formula	space group	system	theory	remark	result
Sc$_3$Sb$_2$S	P$\bar{3}$m1, no. 164	(11$\bar{2}$0) surface plane, 7.8 Å thick	HSEsol+SOC	-	E$_{vac}$ − E$_F$ 3.91 eV
Sc-Ru-Sn compound Sc$_2$RuSn	P4/mmm, no. 123	(110) surface plane, 9.1 Å thick	SCAN+rVV10	doubtful	density of states within about 0.2 eV of the Fermi energy 0.786 states/eV per atom
SnSeTe	C2, no. 5	-	HSE	-	median energy of optical transitions 2.321 eV
Ba2SrCaO4	P2/m	neutral Ba vacancy (site 1 of 2), 32-atom cell	DSH	-	calculated gap between the highest occupied and lowest unoccupied levels 2.638 eV; total magnetic moment per cell 2 Bohr magnetons; largest on-site spin moment 0.548 Bohr magnetons
Pb4SnSe2Te3	C2/m	-	HSE	doubtful: it includes the strain energy of another functional's geometry	formation enthalpy -0.47 eV atom⁻¹
MgScCrS$_4$ (magnesium scandium chromium sulfide)	Imma, no. 74	$\mathrm{Sc_{Mg}}^{×}$ center, 28-atom supercell, referenced to the pure elements	HSE	doubtful: it includes the strain energy of another functional's geometry	ΔE$_f$ -0.36 eV
LaLu$_5$Nb$_2$O$_{14}$ (lanthanum lutetium niobium oxide)	C2/m, no. 12	-	r²SCAN	-	hole effective mass m$_h$* harmonically averaged over directions 2.147 m₀
SrCaAg	I4mm	-	r²SCAN	-	lattice parameter along the a axis 3.845 Å; c 13.83 Å
copper germanium sulfide	Imm2, no. 44	(010) surface plane, 5.5 Å thick	GGA-PBEsol	-	E$_{surf}$ 0.43 J m-2
Ta$_2$VO$_6$ (tantalum vanadium oxide)	P$\bar{3}$1m, no. 162	(11$\bar{2}$0) surface plane, 10.3 Å thick	PBEsol+U	doubtful: it includes the strain energy of another functional's geometry	E$_{surf}$ 1.43 J m-2
Y$_3$Ag$_2$PdSi$_2$Ge	Amm2, no. 38	-	GGA-PBEsol	-	cell volume per atom 19.2 Å³/atom
Ta-W-Mo compound Ta$_4$W$_4$Mo$_3$	C2/m, no. 12	-	HSE	doubtful: it includes the strain energy of another functional's geometry	formation enthalpy -0.09 eV atom⁻¹
CrPd3Au	C2/c	(110) surface, 8.6 Å film	r2SCAN+rVV10	not the ground state; doubtful: it includes the strain energy of another functional's geometry	E$_{surf}$ 1.86 J m-2
Sc2HfZr5N8	I4/mmm	-	N12	-	formation enthalpy -1.73 eV atom⁻¹
Y-Zn-Ga compound Y$_3$Zn$_4$Ga$_4$	C2/m, no. 12	$\mathrm{V_{Zn}}^{×}$ center, periodic cell with 33 atoms	SOGGA	-	density of states within about 0.4 eV of the Fermi energy 0.376 states/eV per atom
TiWPt$_2$Si$_4$ (titanium tungsten platinum silicide)	P4/mmm, no. 123	substitutional vanadium impurity at the titanium site, 1/4 substitution	HSE	-	density of states within about 0.4 eV of the Fermi energy 0.328 states/eV per atom; DOS spin polarization near E$_F$ -2.00 %; total magnetic moment per cell 2.804 Bohr magnetons; largest on-site spin moment 2.162 Bohr magnetons
ZrHf$_2$S$_6$ (zirconium hafnium sulfide)	P$\bar{3}$1m, no. 162	-	LDA	-	hole effective mass m$_h$* harmonically averaged over directions 0.769 m₀
HfZr3Se6Te2	P3m1	Br substituting for Se (site 2 of 6), 1 in 18	HSE06+D3(BJ)	doubtful: it includes the strain energy of another functional's geometry	ΔE$_{sub}$ 0.15 eV
NiCO$_5$	P1, no. 1	$\mathrm{O_{i}}^{×}$ center, periodic cell with 35 atoms	LDA+U	doubtful: a missing or small moment may come from starting with too little spin, or none	total magnetic moment per cell 9.999 Bohr magnetons
HfZr$_5$B$_3$N$_2$	Cm, no. 8	-	r²SCAN	-	volumetric mass density 7.135 g cm⁻³; mean nearest-neighbor separation 2.315 Å; lattice parameter along the a axis 5.870 Å; length of lattice vector b 10.09 Å; c 5.806 Å; conventional unit cell angle β 109.8 degrees
Ba$_3$Sc$_2$WO$_9$ (barium scandium tungsten oxide)	P$\bar{3}$m1, no. 164	$\mathrm{H_{i}}^{×}$ center, 30-atom supercell, referenced to the pure elements	HSE	doubtful: it includes the strain energy of another functional's geometry	ΔE$_f$ 1.55 eV
Mg-Au-Ga compound Mg$_4$Au$_3$Ga	P4/mmm, no. 123	-	GGA-PBEsol	-	cell volume per atom 17.6 Å³/atom
CoAl3	P63/mmc	(0001) surface, 11.2 Å film	rVV10	-	density of states within about 0.2 eV of the Fermi energy 0.599 states/eV per atom
SiSSe	C2/m	Bi substituting for Si, 1 in 12	rVV10	doubtful: the moment doesn't fit the electron count, so bands are partly filled on this k-mesh	total magnetic moment per cell 0.785 Bohr magnetons; largest on-site spin moment 0.145 Bohr magnetons